DFT results

Q: What does RPBE ΔSCF on r2SCAN+rVV10 geometries give for a surface Si atom (bonded to 4 Ni, and to O of the adsorbate; 0.1 Å above the adsorbate-free surface's top heavy atom) beside intact adsorbed W(CO)6 on clean NiSi(010) surface (indexed in Pnma with b as the shortest axis) (coverage 0.89 per nm²) (remark: its lab check passed, but had no case like this; the thin slab distorts; the surface is metastable, as it has a lower form; a bond of the surface opens)?
A: The Si 2p3/2 core-electron binding energy (CEBE) from EF on a scale anchored to one measured line is 99.80 eV and the silicon 2p3/2 core-electron binding energy shift (ΔCEBE) from the same level in the substrate is 0.12 eV.

Task: estimate the HSE06 ΔSCF on r2SCAN+rVV10 geometries result for a Si atom (in a molecule with no bond to the surface; bonded to 4 O) of intact adsorbed Si(OEt)4 on α-cristobalite SiO2(101) with 4.9 Q³ silanols/nm² (coverage 0.61 per nm²) (remark: its lab check passed, but had no case like this).
Answer: Si 2p3/2 core ionization energy (relative to the vacuum level of the surface with no adsorbate, calibrated using one experimental peak) 108.43 eV and silicon 2p3/2 core-electron binding energy shift (ΔCEBE) from the same level in the substrate -0.26 eV

Q: What does PBEsol ΔSCF on r2SCAN+rVV10 geometries give for a Si atom (in C3H9Si; bonded to 3 C, and to Si of the surface) of reacted SiMe3(OH) (split into C3H9Si (on Si) and OH (on Si)) on bare Si(100), with buckled dimers (p(2×2)) (coverage 0.85 per nm²) (remark: its lab check passed, but had no case like this; other products may be lower)?
A: The Si 2p3/2 core ionization energy (relative to the vacuum level of the surface with no adsorbate, calibrated using one experimental peak) is 104.83 eV and the silicon 2p3/2 core-electron binding energy shift (ΔCEBE) from the same level in the substrate is 0.49 eV.

Q: What does r2SCAN ΔSCF on r2SCAN+rVV10 geometries give for a surface Si atom (bonded to 3 Si and 4 Ti, and to O of the adsorbate; level with the adsorbate-free surface's top heavy atom) beside intact adsorbed acetic acid on clean (001) face of TiSi2 in the C54 structure (coverage 0.64 per nm²) (remark: its lab check passed, but had no case like this; the thin slab distorts; the surface is metastable, as it has a lower form)?
A: The Si 2p3/2 core-electron binding energy (CEBE) from EF on a scale anchored to one measured line is 99.80 eV, the silicon 2p3/2 core-electron binding energy shift (ΔCEBE) from the same level in the substrate is 0.83 eV, the initial-state contribution to the substrate-referenced silicon 2p3/2 binding-energy shift is 0.81 eV and the final-state term of ΔEB(Si 2p3/2) relative to the substrate peak is 0.02 eV.

Task: estimate the PBEsol ΔSCF on r2SCAN+rVV10 geometries result for a surface Si atom (bonded to 3 Co and 2 Si, and to Cl of the adsorbate; level with the adsorbate-free surface's top heavy atom) beside reacted GeCl4 (split into Cl3Ge (on Co and Si) and Cl (on Co and Si)) on bare CoSi2(111) slab whose topmost trilayer is Si–Co–Si (coverage 0.91 per nm²) (remark: its lab check passed, but had no case like this; other products may be lower).
Answer: Si 2p3/2 core-electron binding energy (CEBE) from EF on a scale anchored to one measured line 99.90 eV and silicon 2p3/2 core-electron binding energy shift (ΔCEBE) from the same level in the substrate 0.32 eV